Calculated properties

RhCuAl2 (110) in P4/mmm, No. 123, 8.4-Å-thick slab
functional: DFT-PBEsol
density of states within about 0.2 eV of the Fermi level: 0.429 states/eV per atom

RuNi2Si6 in Immm
functional: DFT-r2SCAN
density of states within about 0.2 eV of the Fermi level: 0.208 states/eV per atom

rock-salt LaSe in Fm-3m, No. 225
functional: DFT-PBE
density of states within about 0.2 eV of the Fermi level: 0.614 states/eV per atom
mean Fermi velocity: 6.767 10⁵ m/s

TaNbC in P3m1, No. 156
functional: DFT-PBEsol
density of states within about 0.2 eV of the Fermi level: 0.301 states/eV per atom
shear modulus (Hill average): 128.2 GPa
Young's modulus (Hill average): 329.3 GPa
elastic constant C11: 465.0 GPa
elastic constant C12: 159.0 GPa
elastic constant C13: 138.5 GPa